At the r2SCAN+U+rVV10 level, cubic MoKCs2Cl6 (Fm-3m) shows a conduction-band density-of-states effective mass of 1.8 m_0, a conduction-band effective DOS at 300 K of 6.2e+19 per cm³, an energy offset of the next same-spin conduction band of 0.09 eV, a hole mass of 3.6 m_0, a valence-band density-of-states effective mass of 4.3 m_0 and an effective density of states in the valence band at 300 K of 2.2e+20 per cm³.

At the DFT (r2SCAN) level, orthorhombic HfAlCuS4 (Imma) shows a conduction-band density-of-states effective mass of 0.27 m_0, a conduction-band effective DOS at 300 K of 3.6e+18 per cm³, an energy separation to the next conduction band of 0.55 eV, a hole mass of 0.73 m_0, a valence-band density-of-states effective mass of 1.0 m_0 and an effective density of states in the valence band at 300 K of 2.5e+19 per cm³.

At the r2SCAN+rVV10 level, trigonal C8H2I3NO4Pb (P31) shows a conduction-band density-of-states effective mass of 1.9 m_0, a conduction-band effective DOS at 300 K of 6.6e+19 per cm³, an energy separation to the next conduction band of 0.00 eV, a hole mass of 2.6 m_0, a valence-band density-of-states effective mass of 2.2 m_0 and an effective density of states in the valence band at 300 K of 8.4e+19 per cm³.

At the r2SCAN+rVV10 level, Y6CoI10 (P-1) shows a conduction-band density-of-states effective mass of 5.3 m_0, a conduction-band effective DOS at 300 K of 3.1e+20 per cm³, an energy offset of the next same-spin conduction band of 0.37 eV, an opposite-spin CB edge relative to the overall CB minimum of 0.54 eV, a hole mass of 2.1 m_0 and a valence-band density-of-states effective mass of 2.4 m_0.

At the r2SCAN+rVV10 level, orthorhombic Cs3AtO4 (Imm2) shows a conduction-band density-of-states effective mass of 3.4 m_0, a conduction-band effective DOS at 300 K of 1.6e+20 per cm³, an energy separation to the next conduction band of 0.39 eV, a hole mass of 1.4 m_0, a valence-band density-of-states effective mass of 7.6 m_0 and an effective density of states in the valence band at 300 K of 5.3e+20 per cm³.

According to r2SCAN+U, Sc3CrO6 (R-3) has a conduction-band density-of-states effective mass of 4.2 m_0, a conduction-band effective DOS at 300 K of 2.2e+20 per cm³, an energy offset of the next same-spin conduction band of 0.04 eV, an opposite-spin CB edge relative to the overall CB minimum of 0.25 eV, a hole mass of 4.9 m_0 and a valence-band density-of-states effective mass of 6.0 m_0.

At the DFT (r2SCAN) level, LiAuP2 (Cc) shows a conduction-band density-of-states effective mass of 0.64 m_0, a conduction-band effective DOS at 300 K of 1.3e+19 per cm³, an energy separation to the next conduction band of 1.17 eV, a hole mass of 0.39 m_0, a valence-band density-of-states effective mass of 1.2 m_0 and an effective density of states in the valence band at 300 K of 3.3e+19 per cm³.

According to r2SCAN+U, rhombohedral CrCuF6 (R-3) has a conduction-band density-of-states effective mass of 16 m_0, a conduction-band effective DOS at 300 K of 1.6e+21 per cm³, an energy offset of the next same-spin conduction band of 0.00 eV, an opposite-spin CB edge relative to the overall CB minimum of 3.71 eV, a hole mass of 3.1 m_0 and a valence-band density-of-states effective mass of 5.6 m_0.

At the r2SCAN+rVV10 level, trigonal ScGdCCl2 (P3m1) shows a conduction-band density-of-states effective mass of 1.1 m_0, a conduction-band effective DOS at 300 K of 2.9e+19 per cm³, an energy offset of the next same-spin conduction band of 3.08 eV, an opposite-spin CB edge relative to the overall CB minimum of 0.32 eV, a hole mass of 2.4 m_0 and a valence-band density-of-states effective mass of 2.9 m_0.

According to DFT (r2SCAN), YInO3 (P63/mmc) has a conduction-band density-of-states effective mass of 0.36 m_0, a conduction-band effective DOS at 300 K of 5.4e+18 per cm³, an energy separation to the next conduction band of 0.90 eV, a hole mass of 2.6 m_0, a valence-band density-of-states effective mass of 9.7 m_0 and an effective density of states in the valence band at 300 K of 7.6e+20 per cm³.

At the r2SCAN+rVV10 level, monoclinic Pm2PrRb3S6 (C2/m) shows a conduction-band density-of-states effective mass of 1.4 m_0, a conduction-band effective DOS at 300 K of 4e+19 per cm³, an energy separation to the next conduction band of 0.45 eV, a hole mass of 0.99 m_0, a valence-band density-of-states effective mass of 1.8 m_0 and an effective density of states in the valence band at 300 K of 6.1e+19 per cm³.

At the DFT (r2SCAN) level, tetragonal ordered Ge0.5Si0.5S2 (I-4) shows a conduction-band density-of-states effective mass of 1.1 m_0, a conduction-band effective DOS at 300 K of 2.9e+19 per cm³, an energy separation to the next conduction band of 1.05 eV, a hole mass of 1.6 m_0, a valence-band density-of-states effective mass of 3.7 m_0 and an effective density of states in the valence band at 300 K of 1.8e+20 per cm³.